Compound & Symmetry & lab value & Functional & Remark & Formation energy per atom [eV per atom] \\
\hline
In$_{2}$GaSb$_{2}$As & Imm2 & - & PET-OMAD-S (machine-learned potential) & - & -0.11 \\
CdSnTe$_{2}$ & P4mm & - & MACE-MPA-0 (machine-learned potential) & doubtful: it includes the strain energy of another functional's geometry & -0.08 \\
CaAl$_{2}$ & I4/mmm & CaAl2 (Fd-3m): formation enthalpy = -100 kJ/mol & AM05 & - & -0.12 \\
CoTaSe$_{2}$Te$_{2}$ & P$\bar{6}$m2 & - & rVV10 & - & -0.36 \\
Hf$_{2}$WTiO$_{8}$ & Cmm2 & - & optB88-vdW & doubtful: it includes the strain energy of another functional's geometry & -3.23 \\
GaBNSb & P3m1 & - & rev-vdW-DF2 & - & 0.01 \\
ordered Ga$_{0.6}$Al$_{0.4}$Sb & C2 & - & MACE-MPA-0 (machine-learned potential) & - & -0.17 \\
Sr$_{2}$TiNbO$_{6}$ & P4/mmm & - & r2SCAN & - & -3.29 \\